Relaxed structures from a DFT study of H on O's site in a stack of amorphous HfO2 between TiN(001) electrodes

They can include metastable forms and reference structures, such as a clean host or a free molecule. Learned potentials proposed many of the starting structures, and made any amorphous part.

A periodic cell (HHf53N65O105Ti65), relaxed in r2SCAN:
289
Lattice="10.79 0 0 0 10.79 0 -0.3902 -0.1193 27.2244" pbc="T T T"
Ti 2.404 0.713 0.047
N 4.483 1.156 0.045
Ti 5.7 5.722 0.029
N 7.778 6.146 0.048
N 1.15 6.938 0.029
N 9.428 8.645 -0.002
N 0.326 0.31 0.057
Ti 6.54 1.671 0.066
N 8.63 1.987 0.062
Ti 10.691 2.308 0.089
Ti 8.169 4.063 0.061
Ti 1.623 4.928 0.054
Ti 9.853 6.554 0.081
Ti 3.242 7.34 0.052
Ti 7.324 8.136 0.065
Ti 0.75 9.033 0.1
Ti 4.878 9.88 0.072
Ti 9.076 10.77 0.114
Ti 2.817 9.447 2.05
N 2.402 0.731 2.133
Ti 4.477 1.146 2.123
N 6.545 1.572 2.137
Ti 8.624 1.982 2.149
N 10.703 2.388 2.128
Ti 2 2.795 2.093
N 4.058 3.226 2.087
Ti 6.125 3.631 2.088
N 8.202 4.057 2.129
Ti 10.292 4.472 2.085
N 1.575 4.873 2.11
Ti 3.628 5.301 2.08
N 5.711 5.713 2.091
Ti 7.784 6.135 2.139
N 9.864 6.541 2.142
Ti 1.153 6.941 2.143
N 3.23 7.368 2.111
Ti 5.314 7.792 2.128
N 7.372 8.208 2.123
Ti 9.446 8.609 2.079
N 4.882 9.865 2.138
Ti 6.946 10.3 2.066
Ti 0.326 0.326 2.16
N 0.741 9.03 2.157
N 9.039 10.702 2.154
N 4.468 1.149 4.25
Ti 10.695 2.387 4.226
N 1.982 2.803 4.225
Ti 4.052 3.227 4.207
N 6.127 3.635 4.213
Ti 8.204 4.047 4.229
N 10.284 4.464 4.224
Ti 1.58 4.875 4.207
N 3.638 5.292 4.223
Ti 5.701 5.711 4.218
N 7.794 6.126 4.237
N 1.153 6.954 4.229
Ti 3.224 7.381 4.223
N 5.306 7.787 4.215
Ti 7.386 8.218 4.244
N 9.454 8.617 4.248
Ti 0.737 9.041 4.247
N 2.815 9.449 4.238
Ti 4.886 9.856 4.244
N 6.961 10.276 4.239
N 0.323 0.316 4.271
Ti 2.4 0.718 4.261
Ti 6.549 1.547 4.257
N 8.621 1.972 4.252
Ti 9.871 6.544 4.259
Ti 9.035 10.685 4.28
N 4.048 3.214 6.329
Ti 6.127 3.619 6.327
N 8.207 4.037 6.334
Ti 10.296 4.461 6.342
N 5.718 5.704 6.303
Ti 7.799 6.109 6.349
Ti 1.133 6.955 6.311
N 3.229 7.368 6.312
Ti 5.328 7.792 6.302
N 7.393 8.197 6.343
Ti 0.317 0.328 6.385
N 2.384 0.746 6.366
Ti 4.455 1.169 6.397
N 6.546 1.55 6.351
Ti 8.614 1.977 6.362
N 10.687 2.388 6.385
Ti 1.962 2.797 6.354
N 1.564 4.876 6.366
Ti 3.649 5.261 6.382
N 9.873 6.529 6.356
Ti 9.473 8.603 6.397
N 0.735 9.035 6.354
Ti 2.803 9.465 6.422
N 4.888 9.865 6.352
Ti 6.963 10.264 6.398
N 9.035 10.685 6.394
Ti 3.235 7.339 8.282
Ti 2.33 0.778 8.427
Ti 6.558 1.531 8.403
Ti 4.05 3.288 8.405
N 6.125 3.62 8.383
Ti 8.198 3.968 8.39
N 10.284 4.456 8.444
Ti 5.709 5.73 8.359
Ti 9.961 6.494 8.421
N 1.167 6.964 8.423
N 5.311 7.783 8.409
Ti 7.382 8.219 8.397
Ti 0.722 8.993 8.403
Ti 4.939 9.79 8.397
N 8.581 1.95 8.539
Ti -0.12 2.446 8.524
N 1.956 2.819 8.462
Ti 1.524 4.874 8.494
N 3.635 5.328 8.536
N 7.808 6.098 8.477
N 2.83 9.416 8.543
Ti 9.025 10.696 8.466
N 0.319 0.329 8.588
N 4.445 1.166 8.555
N 9.494 8.597 8.579
N 6.96 10.232 8.589
O 5.729 5.745 10.429
O 10.385 2.281 10.533
O 8.178 4.027 10.461
O 7.629 8.127 10.485
O 0.753 9.206 10.534
O 6.534 1.276 10.6
O 4.066 3.332 10.611
O 1.669 5.169 10.602
Hf 7.686 5.961 10.606
O 9.836 6.465 10.608
Hf 2.84 9.233 10.648
O 2.444 0.554 10.656
Hf 4.442 1.405 10.695
Hf 3.766 5.323 10.714
O 4.795 10.033 10.658
O 9.001 10.636 10.718
Hf 9.712 8.474 11.144
Hf 0.302 0.558 11.183
Hf 8.32 2.202 11.232
O 3.426 7.367 11.166
Hf 6.778 9.874 11.254
Hf 0.526 5.572 12.172
O 5.704 8.441 12.533
O 8.333 8.988 12.636
O 7.641 6.093 12.673
O 1.264 1.364 12.788
O 4.164 1.633 12.797
O 9.555 1.554 12.845
O 7.215 2.997 12.764
O 4.21 5.381 12.833
O 10.495 7.402 12.78
O 2.602 9.238 12.84
O -0.109 9.913 12.82
O 6.954 0.231 12.986
O 9.99 4.306 12.97
O 1.877 3.97 13.113
Hf 3.98 7.461 13.256
O 1.858 6.585 13.543
Hf 2.774 0.406 13.698
Hf 3.791 3.57 13.714
Hf 7.181 7.747 13.785
Hf 8.944 10.63 13.801
Hf 0.347 2.823 13.946
Hf 7.777 4.457 13.855
Hf 0.837 8.461 14.112
O 5.47 7.147 14.688
O 4.429 10.249 14.685
Hf 6.055 0.721 14.796
O 2.403 2.106 14.877
O 7.395 9.316 15.028
O 6.231 4.667 15.074
O 4.933 2.317 15.204
O 2.958 7.869 15.181
O 1.761 10.156 15.176
O 8.029 1.038 15.273
O 8.177 6.485 15.345
O 8.941 3.825 15.37
O 0.555 4.614 15.45
O 9.932 9.601 15.352
O -0.133 1.537 15.493
O 3.404 4.453 15.525
Hf 2.029 5.957 15.592
O 0.304 7.162 15.825
Hf 9.73 5.486 16.404
Hf 6.226 6.168 16.373
Hf 3.822 9.338 16.407
Hf 3.379 2.604 16.626
Hf 0.441 10.65 16.647
Hf 9.004 2.276 16.662
O 6.133 10.673 16.719
H 3.463 0.55 16.897
Hf 8.083 9.634 16.898
O 4.835 7.734 17.139
O 9.459 0.471 17.508
O 7.255 2.377 17.603
O 2.173 6.434 17.642
O 10.177 3.598 17.713
O 7.679 5.228 17.69
O 2.027 9.365 17.674
O 5.02 5.153 17.784
O 7.314 7.876 17.822
O 1.44 1.274 17.866
O 4.785 2.389 18.041
O 2.334 3.759 17.963
O 10.148 9.092 17.97
O 10.078 6.383 18.265
Hf 0.819 7.736 18.453
O 4.472 9.906 18.454
Hf 5.971 0.795 18.665
Hf 6.361 3.818 18.681
O 7.608 10.413 18.79
Hf 3.323 5.294 18.958
Hf 2.735 0.092 19.089
Hf 0.75 2.933 19.108
Hf 5.455 8.127 19.053
Hf 8.33 6.507 19.39
Hf 9.534 10.371 19.611
O 9.842 1.597 19.791
O 3.84 7.099 19.926
O 6.866 2.109 20.032
O 0.768 10.158 19.993
O 6.396 6.634 20.064
O 4.477 0.983 20.21
O 4.715 4.224 20.209
O 7.628 4.528 20.187
O 8.647 8.486 20.183
O 1.171 7.119 20.337
O 1.986 1.669 20.384
O 2.09 4.393 20.4
O 10.371 3.86 20.509
O 5.981 9.396 20.583
Hf 8.587 2.809 20.82
O 3.061 9.667 20.761
O 9.366 6.261 21.181
Hf 3.437 2.881 21.506
Hf 0.449 5.392 21.497
Hf 5.758 5.384 21.686
Hf 1.511 0.019 21.831
Hf 2.798 7.666 21.761
Hf 4.739 10.461 21.834
O 9.1 10.615 21.764
Hf 7.673 9.068 21.855
O 3.286 0.978 22.538
O 4.167 6.177 22.644
O 6.664 7.247 22.618
O 8.441 2.377 22.719
O 4.985 3.521 22.688
O 1.718 6.27 22.808
O 4.296 8.673 22.753
O 2.221 3.57 22.948
O 1.717 9.147 22.897
O 6.466 10.393 22.947
O 0.542 1.236 23.034
O 7.103 4.789 22.999
O 10.092 4.82 23.101
Hf 8.556 6.205 23.068
O 9.011 8.21 23.098
Hf 9.444 1.023 23.598
Hf 2.958 5.251 24.308
Hf 5.17 7.569 24.31
Hf 5.939 3.601 24.623
Hf 1.732 2.405 24.701
O 8.573 10.529 24.937
O 10.345 2.315 25.048
O 5.125 5.571 24.973
O 3.087 7.272 24.967
Hf 2.319 9.289 24.985
O 6.117 1.62 25.051
O 3.617 3.322 25.087
Hf 9.849 4.336 25.112
O 1.196 4.585 25.145
O 9.253 6.396 25.05
O 6.945 8.285 25.102
Hf 9.21 8.483 25.125
O 4.548 9.552 25.107
Hf 6.406 10.452 25.079
O 2.127 0.516 25.151
O 7.866 3.894 25.229
O 0.34 8.937 25.205
N 1.609 2.644 27.048
N 5.732 3.565 27.048
N 2.434 9.302 27.133
Ti 3.682 3.097 27.214
N 9.905 4.338 27.208
N 3.245 5.189 27.163
N 4.922 7.661 27.185
N 6.57 10.212 27.18

A periodic cell (HHf53N65O105Ti65), relaxed in r2SCAN:
289
Lattice="10.79 0 0 0 10.79 0 -0.3902 -0.1193 27.2244" pbc="T T T"
N 4.481 1.156 0.048
Ti 5.698 5.722 0.032
N 1.148 6.938 0.033
N 9.425 8.644 0.002
N 0.323 0.31 0.061
Ti 2.402 0.713 0.052
Ti 6.538 1.671 0.07
N 8.628 1.986 0.067
Ti 10.689 2.307 0.094
Ti 8.166 4.063 0.066
Ti 1.621 4.927 0.058
N 7.776 6.146 0.051
Ti 9.851 6.553 0.086
Ti 3.24 7.339 0.056
Ti 7.322 8.135 0.069
Ti 0.747 9.034 0.105
Ti 4.875 9.879 0.077
Ti 9.074 10.769 0.118
N 2.4 0.732 2.137
Ti 4.476 1.147 2.127
N 6.543 1.572 2.14
N 10.701 2.389 2.132
Ti 1.998 2.796 2.097
N 4.057 3.227 2.091
Ti 6.123 3.632 2.091
N 8.2 4.057 2.133
Ti 10.291 4.473 2.09
N 1.573 4.874 2.114
Ti 3.626 5.301 2.084
N 5.709 5.714 2.095
Ti 7.782 6.136 2.143
N 9.862 6.542 2.146
Ti 1.151 6.942 2.147
N 3.228 7.369 2.115
Ti 5.312 7.792 2.131
N 7.371 8.209 2.126
Ti 9.444 8.61 2.083
Ti 2.815 9.448 2.055
N 4.881 9.866 2.142
Ti 6.944 10.301 2.07
Ti 0.324 0.326 2.164
Ti 8.622 1.983 2.153
N 0.739 9.031 2.16
N 9.038 10.702 2.157
Ti 10.694 2.388 4.229
N 1.98 2.804 4.228
Ti 4.051 3.228 4.21
N 6.126 3.637 4.216
Ti 8.203 4.048 4.232
N 10.282 4.466 4.228
Ti 1.578 4.876 4.21
N 3.637 5.294 4.227
Ti 5.699 5.713 4.221
N 7.792 6.128 4.24
N 1.151 6.956 4.233
Ti 3.222 7.382 4.226
N 5.304 7.788 4.219
Ti 7.385 8.219 4.247
Ti 0.736 9.043 4.25
N 2.813 9.45 4.241
Ti 4.885 9.858 4.247
N 6.959 10.278 4.242
N 0.322 0.318 4.274
Ti 2.399 0.72 4.265
N 4.467 1.15 4.253
Ti 6.547 1.549 4.26
N 8.62 1.974 4.256
Ti 9.869 6.546 4.262
N 9.453 8.618 4.251
Ti 9.034 10.687 4.283
N 4.047 3.217 6.333
Ti 6.126 3.621 6.33
N 8.206 4.039 6.337
Ti 10.295 4.463 6.344
N 5.717 5.707 6.306
Ti 1.132 6.958 6.313
N 3.229 7.371 6.315
Ti 5.327 7.795 6.305
N 7.393 8.2 6.346
Ti 0.317 0.33 6.386
N 2.383 0.749 6.369
Ti 4.455 1.171 6.401
N 6.545 1.553 6.355
Ti 8.613 1.98 6.365
N 10.687 2.39 6.387
Ti 1.961 2.8 6.356
N 1.563 4.879 6.368
Ti 3.648 5.264 6.385
Ti 7.798 6.111 6.351
N 9.872 6.532 6.358
Ti 9.472 8.606 6.4
N 0.734 9.038 6.357
Ti 2.802 9.468 6.424
N 4.887 9.867 6.355
Ti 6.962 10.267 6.4
N 9.034 10.688 6.397
Ti 3.235 7.343 8.284
Ti 2.329 0.781 8.43
Ti 6.558 1.536 8.407
Ti 4.048 3.291 8.408
N 6.124 3.624 8.387
Ti 8.198 3.973 8.393
N 10.284 4.46 8.444
Ti 5.71 5.733 8.361
Ti 9.96 6.498 8.423
N 1.167 6.968 8.425
N 5.311 7.787 8.411
Ti 7.382 8.222 8.399
Ti 0.722 8.996 8.406
Ti 4.939 9.793 8.4
N 8.581 1.954 8.544
Ti -0.118 2.45 8.525
N 1.956 2.822 8.465
Ti 1.524 4.878 8.494
N 3.635 5.332 8.536
N 7.808 6.102 8.481
N 2.83 9.42 8.545
Ti 9.026 10.7 8.47
N 0.318 0.332 8.588
N 4.444 1.169 8.557
N 9.493 8.6 8.583
N 6.96 10.235 8.592
O 5.73 5.749 10.43
O 10.392 2.288 10.531
O 8.184 4.035 10.461
O 7.629 8.13 10.487
O 0.753 9.212 10.537
O 6.533 1.282 10.597
O 4.064 3.339 10.63
O 1.669 5.175 10.602
Hf 7.685 5.966 10.611
O 9.838 6.469 10.61
O 2.441 0.561 10.656
Hf 4.442 1.408 10.696
Hf 3.764 5.333 10.708
Hf 2.839 9.241 10.651
O 4.794 10.038 10.658
O 9.003 10.642 10.717
Hf 9.711 8.482 11.144
Hf 0.305 0.568 11.192
Hf 8.323 2.206 11.225
O 3.426 7.375 11.164
Hf 6.777 9.878 11.253
Hf 0.519 5.58 12.165
O 5.705 8.45 12.54
O 8.334 8.995 12.639
O 7.643 6.105 12.68
O 1.273 1.366 12.803
O 4.166 1.622 12.798
O 9.568 1.559 12.832
O 7.22 3.006 12.752
O 4.213 5.39 12.825
O 10.491 7.408 12.779
O 2.611 9.244 12.847
O -0.104 9.92 12.82
O 6.956 0.238 12.976
O 9.991 4.31 12.974
O 1.879 3.967 13.103
Hf 3.981 7.465 13.255
O 1.854 6.585 13.535
Hf 2.778 0.407 13.716
Hf 3.789 3.573 13.675
Hf 7.782 4.459 13.85
Hf 7.184 7.76 13.798
Hf 8.95 10.641 13.801
Hf 0.351 2.83 13.951
Hf 0.828 8.463 14.113
O 5.47 7.159 14.693
O 4.424 10.267 14.73
Hf 6.077 0.721 14.792
O 2.431 2.114 14.892
O 7.384 9.357 15.024
O 6.245 4.681 15.073
O 8.036 1.106 15.222
O 4.976 2.342 15.179
O 2.95 7.863 15.179
O 1.765 10.149 15.195
O 9.929 9.588 15.337
O 8.94 3.842 15.376
O 0.559 4.609 15.446
O 8.175 6.514 15.362
O -0.122 1.535 15.493
O 3.426 4.479 15.491
Hf 2.023 5.957 15.586
O 0.297 7.157 15.813
Hf 9.731 5.494 16.405
Hf 6.218 6.171 16.377
Hf 3.78 9.328 16.418
Hf 3.466 2.66 16.593
Hf 9.008 2.281 16.659
Hf 0.42 10.639 16.652
O 6.187 10.715 16.736
H 3.407 0.592 16.949
Hf 8.061 9.624 16.915
O 4.809 7.731 17.142
O 9.408 0.448 17.473
O 7.288 2.39 17.636
O 2.148 6.412 17.647
O 10.184 3.609 17.709
O 7.668 5.236 17.7
O 2.016 9.348 17.69
O 5.003 5.133 17.772
O 7.289 7.877 17.831
O 1.317 1.209 17.946
O 4.826 2.394 18.037
O 2.352 3.715 17.961
O 10.149 9.095 17.982
O 10.065 6.392 18.268
O 4.469 9.914 18.442
Hf 0.812 7.731 18.476
Hf 5.979 0.795 18.684
Hf 6.362 3.822 18.69
O 7.603 10.4 18.824
Hf 3.311 5.28 18.958
Hf 2.716 0.093 19.097
Hf 0.737 2.916 19.104
Hf 5.434 8.125 19.057
Hf 8.321 6.504 19.401
Hf 9.53 10.368 19.62
O 9.817 1.592 19.779
O 3.823 7.091 19.923
O 0.755 10.128 20.032
O 6.853 2.11 20.055
O 6.38 6.626 20.061
O 4.462 0.986 20.212
O 4.708 4.22 20.212
O 7.623 4.528 20.205
O 8.643 8.473 20.192
O 1.977 1.66 20.401
O 2.083 4.383 20.397
O 1.164 7.105 20.352
O 10.367 3.843 20.517
O 5.968 9.389 20.588
Hf 8.578 2.803 20.83
O 3.059 9.661 20.762
O 9.366 6.25 21.186
Hf 3.433 2.873 21.508
Hf 0.447 5.375 21.504
Hf 5.755 5.377 21.69
Hf 1.509 0.011 21.844
Hf 2.792 7.658 21.768
Hf 4.732 10.457 21.837
O 9.088 10.615 21.767
Hf 7.666 9.065 21.857
O 3.286 0.973 22.549
O 4.164 6.174 22.647
O 6.662 7.242 22.618
O 8.435 2.376 22.731
O 4.981 3.519 22.692
O 1.715 6.261 22.815
O 4.293 8.669 22.756
O 1.718 9.137 22.907
O 0.535 1.229 23.042
O 2.215 3.566 22.95
O 7.099 4.787 23.008
O 6.458 10.389 22.951
O 10.087 4.813 23.108
Hf 8.553 6.202 23.071
O 9.005 8.209 23.101
Hf 9.439 1.023 23.609
Hf 2.956 5.248 24.313
Hf 5.167 7.567 24.312
Hf 5.938 3.6 24.629
Hf 1.73 2.403 24.705
O 8.568 10.526 24.944
O 5.122 5.569 24.977
O 3.086 7.269 24.972
Hf 2.317 9.286 24.992
O 6.116 1.618 25.055
O 10.342 2.313 25.055
O 3.613 3.319 25.09
Hf 9.847 4.335 25.119
O 1.194 4.582 25.149
O 9.251 6.395 25.054
O 6.941 8.283 25.106
Hf 9.207 8.481 25.128
O 4.544 9.549 25.112
Hf 6.402 10.45 25.082
O 2.124 0.513 25.156
O 7.864 3.892 25.235
O 0.337 8.936 25.209
N 1.606 2.643 27.053
N 5.73 3.565 27.051
N 2.431 9.301 27.138
Ti 3.68 3.097 27.218
N 9.903 4.338 27.214
N 3.243 5.188 27.167
N 4.919 7.661 27.19
N 6.568 10.211 27.184

A periodic cell (HHf53N65O105Ti65), relaxed in r2SCAN:
289
Lattice="10.79 0 0 0 10.79 0 -0.3902 -0.1193 27.2244" pbc="T T T"
Ti 2.395 0.722 0.046
N 4.474 1.158 0.047
Ti 5.696 5.722 0.025
N 7.772 6.142 0.043
N 1.141 6.936 0.024
Ti 3.23 7.345 0.044
N 0.32 0.307 0.056
Ti 6.528 1.674 0.071
N 8.624 1.982 0.062
Ti 10.695 2.303 0.093
Ti 8.163 4.061 0.066
Ti 1.61 4.912 0.051
Ti 9.847 6.545 0.079
Ti 7.323 8.134 0.067
Ti 0.747 9.035 0.094
Ti 4.867 9.884 0.075
Ti 9.072 10.767 0.113
N 2.392 0.73 2.132
Ti 4.467 1.145 2.125
N 6.534 1.571 2.14
Ti 8.612 1.98 2.149
N 10.693 2.386 2.13
Ti 1.99 2.795 2.101
N 4.047 3.226 2.084
Ti 6.114 3.63 2.083
N 8.191 4.055 2.129
Ti 10.282 4.469 2.083
N 1.564 4.872 2.108
Ti 3.616 5.303 2.069
N 5.7 5.713 2.088
Ti 7.772 6.132 2.137
N 9.854 6.539 2.138
Ti 1.145 6.94 2.138
N 3.22 7.367 2.107
Ti 5.302 7.791 2.123
N 7.363 8.207 2.122
Ti 9.439 8.606 2.076
Ti 2.806 9.443 2.051
N 4.872 9.865 2.138
Ti 6.938 10.301 2.069
Ti 0.315 0.322 2.159
N 0.731 9.028 2.152
N 9.03 10.699 2.154
Ti 10.683 2.385 4.226
N 1.969 2.802 4.227
Ti 4.038 3.227 4.204
N 6.114 3.634 4.21
Ti 8.191 4.046 4.227
N 10.271 4.462 4.223
Ti 1.567 4.873 4.206
N 3.625 5.291 4.218
Ti 5.687 5.71 4.213
N 7.781 6.125 4.234
N 1.14 6.952 4.225
Ti 3.211 7.379 4.217
N 5.292 7.786 4.212
Ti 7.373 8.215 4.241
N 9.441 8.615 4.245
Ti 0.724 9.04 4.245
N 2.801 9.447 4.236
Ti 4.873 9.855 4.24
N 6.948 10.275 4.24
N 0.31 0.314 4.27
Ti 2.388 0.717 4.26
N 4.455 1.148 4.251
Ti 6.535 1.546 4.258
N 8.608 1.971 4.252
Ti 9.858 6.543 4.256
Ti 9.022 10.683 4.28
N 4.032 3.213 6.329
Ti 6.111 3.618 6.326
N 8.191 4.036 6.331
Ti 10.28 4.46 6.339
N 5.702 5.703 6.299
Ti 7.782 6.108 6.345
Ti 1.117 6.955 6.308
N 3.213 7.367 6.309
Ti 5.311 7.791 6.3
N 7.377 8.196 6.34
Ti 0.301 0.326 6.383
N 2.368 0.745 6.366
Ti 4.44 1.168 6.399
N 6.53 1.55 6.352
Ti 8.597 1.976 6.363
N 10.671 2.386 6.384
Ti 1.946 2.796 6.35
N 1.548 4.875 6.362
Ti 3.634 5.261 6.38
N 9.857 6.529 6.353
Ti 9.456 8.602 6.394
N 0.719 9.035 6.352
Ti 2.787 9.463 6.421
N 4.872 9.864 6.351
Ti 6.947 10.264 6.396
N 9.019 10.684 6.393
Ti 3.217 7.339 8.278
Ti 2.311 0.777 8.428
Ti 6.535 1.533 8.405
Ti 4.029 3.283 8.404
N 6.106 3.62 8.383
Ti 8.183 3.972 8.387
N 10.267 4.456 8.438
Ti 5.691 5.728 8.355
Ti 9.942 6.495 8.42
N 1.148 6.963 8.421
N 5.292 7.783 8.405
Ti 7.363 8.218 8.392
Ti 0.702 8.992 8.402
Ti 4.919 9.789 8.396
N 8.562 1.951 8.548
Ti 10.658 2.445 8.521
N 1.939 2.818 8.46
Ti 1.505 4.874 8.489
N 3.616 5.326 8.529
N 7.788 6.099 8.473
N 2.81 9.415 8.542
Ti 9.007 10.695 8.465
N 0.299 0.326 8.582
N 4.425 1.165 8.562
N 9.474 8.597 8.578
N 6.94 10.232 8.588
O 5.707 5.744 10.424
O 10.384 2.28 10.527
O 8.174 4.038 10.454
O 7.601 8.127 10.479
O 0.727 9.211 10.541
O 6.507 1.278 10.59
O 4.039 3.329 10.636
O 1.646 5.165 10.596
Hf 7.663 5.967 10.603
O 9.807 6.465 10.593
Hf 2.816 9.236 10.645
O 2.418 0.556 10.65
Hf 4.414 1.402 10.705
Hf 3.744 5.326 10.697
O 4.768 10.032 10.654
O 8.975 10.638 10.717
Hf 9.681 8.473 11.141
Hf 0.277 0.551 11.195
Hf 8.306 2.203 11.197
O 3.389 7.365 11.166
Hf 6.746 9.873 11.245
Hf 0.51 5.559 12.17
O 5.652 8.43 12.533
O 8.29 8.984 12.635
O 7.208 3.006 12.727
O 7.608 6.117 12.673
O 1.251 1.318 12.811
O 4.143 1.6 12.833
O 9.555 1.554 12.813
O 4.189 5.376 12.815
O 10.473 7.388 12.751
O -0.162 9.896 12.832
O 2.591 9.238 12.854
O 6.898 0.231 12.965
O 9.964 4.306 12.994
O 1.835 3.946 13.09
Hf 3.934 7.437 13.256
O 1.838 6.56 13.537
Hf 3.745 3.583 13.686
Hf 2.755 0.372 13.751
Hf 7.766 4.462 13.822
Hf 7.125 7.769 13.796
Hf 8.887 10.65 13.786
Hf 0.316 2.797 13.935
Hf 0.811 8.425 14.089
O 5.411 7.175 14.723
Hf 6.019 0.74 14.791
O 4.399 10.224 14.787
O 2.313 2.106 14.877
O 6.203 4.682 15.022
O 7.323 9.388 15.004
O 7.985 1.214 15.135
O 2.878 7.85 15.183
O 1.651 10.135 15.186
O 4.848 2.319 15.25
O 8.116 6.552 15.346
O 8.887 3.925 15.411
O 9.803 9.697 15.407
O -0.211 1.595 15.529
O 3.351 4.49 15.47
O 0.512 4.632 15.525
Hf 1.968 5.976 15.686
O 0.215 7.177 15.698
Hf 9.68 5.593 16.401
Hf 6.18 6.14 16.361
Hf 3.726 9.237 16.449
Hf 8.88 2.333 16.635
Hf 3.261 2.636 16.575
O 6.319 0.051 16.727
Hf 0.373 10.706 16.668
H 3.342 0.373 16.797
Hf 8.064 9.633 16.88
O 4.76 7.627 17.224
O 9.341 0.55 17.547
O 7.029 2.527 17.544
O 5.02 4.992 17.738
O 7.729 5.303 17.689
O 2.129 6.56 17.711
O 1.491 1.35 17.774
O 10.092 3.531 17.79
O 7.289 7.91 17.768
O 2.026 9.43 17.757
O 2.298 3.885 17.903
O 10.119 9.162 17.954
O 4.308 1.908 18.125
O 10.131 6.492 18.263
O 4.638 9.921 18.392
Hf 6.098 0.907 18.647
Hf 0.841 7.927 18.671
Hf 6.522 4.011 18.827
Hf 3.063 0.344 18.901
Hf 3.365 5.372 18.945
O 7.535 10.325 18.877
Hf 0.797 2.953 19.047
Hf 5.581 8.151 19.061
Hf 8.469 6.522 19.461
Hf 9.469 10.371 19.632
O 10.018 1.516 19.886
O 6.439 6.474 19.949
O 7.052 2.21 19.973
O 3.937 7.097 19.993
O 0.57 9.753 20.115
O 4.827 4.225 20.201
O 7.92 4.556 20.202
O 8.583 8.438 20.223
O 4.719 1.033 20.335
O 2.057 1.63 20.289
O 2.237 4.383 20.392
O 1.286 7.021 20.418
O -0.263 3.816 20.546
O 5.928 9.278 20.706
O 3.087 9.785 20.669
Hf 8.761 2.798 20.861
O 9.552 6.277 21.208
Hf 3.486 2.879 21.504
Hf 0.596 5.315 21.587
Hf 1.488 -0.024 21.654
Hf 5.734 5.438 21.735
Hf 2.824 7.677 21.785
O 9.026 10.63 21.762
Hf 7.63 9.073 21.905
Hf 4.718 10.489 21.883
O 3.277 1.038 22.542
O 6.676 7.233 22.599
O 4.962 3.583 22.71
O 4.168 6.209 22.712
O 8.508 2.377 22.75
O 4.275 8.694 22.815
O 2.174 3.619 22.893
O 1.75 6.318 22.904
O 1.747 9.191 22.854
O 0.571 1.175 22.979
O 7.131 4.791 22.965
Hf 8.609 6.188 23.032
O 6.454 10.417 22.98
O 10.105 4.763 23.106
O 9.01 8.204 23.1
Hf 9.485 0.981 23.594
Hf 2.956 5.265 24.381
Hf 5.152 7.584 24.357
Hf 1.733 2.387 24.605
Hf 5.934 3.602 24.649
O 8.579 10.517 24.946
O 10.377 2.287 25.028
O 5.132 5.574 24.998
O 9.261 6.375 25.028
O 3.09 7.291 25.02
Hf 2.312 9.312 24.955
O 6.103 1.624 25.056
O 3.595 3.305 25.066
Hf 9.838 4.304 25.111
O 1.187 4.548 25.145
O 6.945 8.292 25.102
Hf 9.209 8.465 25.123
O 4.548 9.572 25.135
Hf 6.414 10.462 25.095
O 2.125 0.526 25.16
O 7.858 3.882 25.228
O 0.341 8.94 25.185
N 5.72 3.564 27.04
N 1.599 2.644 27.073
N 3.232 5.189 27.132
N 2.425 9.308 27.12
Ti 3.66 3.09 27.211
N 9.896 4.329 27.207
N 4.919 7.663 27.178
N 9.034 8.52 27.221
N 6.565 10.211 27.193
